Calculated properties

Si, substitutional gold complexed with vanadium at an interstitial site, charge 0, spin 1, about C3v symmetry | r2SCAN on HSE06 geometries | total spin population on the Au atoms -0.12 electrons | total spin population on the Si atoms 0.03 electrons | total spin population on the V atoms 2.09 electrons